1. vacancy of S in free-standing monolayer WSSe (Janus 2H): r2SCAN+rVV10 most stable charge with Fermi level in mid gap 0.00 e
2. Heusler AlPd$_2$Sc (Fm$\bar{3}$m, #225), crystal structure from r2SCAN: LAK + Boltzmann transport with a constant mean free path (remark: the same calculation in r2SCAN missed its lab check; the lattice has imaginary phonons at 295 K in one or more functionals) apparent carrier density from the size of the mean Hall coefficient at 295 K 4.89 ×10²² cm⁻³, Hall mobility at 295 K per nm of mean free path 1.33 cm²/(V s)